PtNi$_3$O$_6$ (R3, rhombohedral), +3% isotropic strain within the (0001) plane
functional: PBEsol+SOC
largest on-site spin moment: 1.299 μB
maximum absolute local orbital moment: 0.095 μB

Fe2Sb2O7 (C2/m), on the lattice of Fe2As2O7
functional: HSE12s
remark: doubtful: it relaxed to a cell whose proportions differ from the given one's by over 8%
largest on-site spin moment: 3.561 μB

CaMnF6 (R-3), -3% uniaxial strain along [0001]
functional: PBEsol
largest on-site spin moment: 2.477 μB
strain energy per atom: 1.180 meV atom⁻¹
σ (uniaxial, tension positive): -0.741 GPa

LiLa$_2$FeO$_6$ (R$\bar{3}$, rhombohedral)
functional: r2SCAN
remark: not the ground state
largest on-site spin moment: 2.461 μB